Calculated properties

monoclinic hafnium oxide (P2_1/c), substitutional calcium on the hafnium site complexed with substitutional calcium on the hafnium site; DFT-r2SCAN (remark: the host may rearrange around Ca_Hf–Ca_Hf(-1); the host may rearrange around Ca_Hf(0)); pair binding energy ((Ca_Hf–Ca_Hf)^- formed from Ca_Hf^- + Ca_Hf^0, positive means attraction) 1.05 eV
monoclinic ZrO2 (P21/c), La on Zr's site next to interstitial F; DFT-HSE06 (remark: the host may rearrange around La_Zr–F_i(0); the host may rearrange around F_i(0); F_i can rearrange into a lower defect); pair binding energy (neutral defects, positive means attraction) 2.43 eV
α-quartz silica, substitutional gallium on the silicon site complexed with substitutional phosphorus on the silicon site; PBE0; pair binding energy ((Ga_Si–P_Si)^+ formed from Ga_Si^0 + P_Si^+, positive means attraction) 0.52 eV; pair binding energy ((Ga_Si–P_Si)^0 formed from Ga_Si^- + P_Si^+, positive means attraction) 1.43 eV
HZO (Pc), substitutional aluminum on the zirconium site complexed with substitutional magnesium on the hafnium site, ordered alloy; DFT-r2SCAN (remark: the host may rearrange around Al_Zr–Mg_Hf(0); Al_Zr–Mg_Hf can rearrange into a lower defect; the host may rearrange around Mg_Hf(0)); pair binding energy ((Al_Zr–Mg_Hf)^0 formed from Al_Zr^0 + Mg_Hf^0, positive means attraction) 1.12 eV